{"compound": "FePdNi4", "space_group": "C2/m", "system": "(110) surface, 12.8 Å film", "method": "CHGNet 0.3.0 (machine-learned potential)", "γ_surf [J m-2]": 1.56}
{"compound": "AsP3", "system": "selenium on the arsenic site in a sheet, 1 in 12", "method": "DFT-HSE06", "calculated widest band gap in the vicinity of the Fermi level [eV]": 1.471, "calculated energy gap between occupied and unoccupied states [eV]": 1.471, "total spin moment per cell [Bohr magnetons]": 1, "maximum site-projected spin moment [Bohr magnetons]": 0.373}
{"compound": "ZrTe2", "space_group": "P6_3mc, no. 186", "system": "yttrium on the zirconium site, 12.5% Y", "method": "rVV10", "DOS within ~0.4 eV of EF [states/eV per atom]": 0.296}
{"compound": "TaWN2", "space_group": "P3m1, no. 156", "system": "(11-20) surface plane, 7.5 Å film", "method": "DFT-r2SCAN", "valence band maximum below the vacuum level [eV]": 3.84}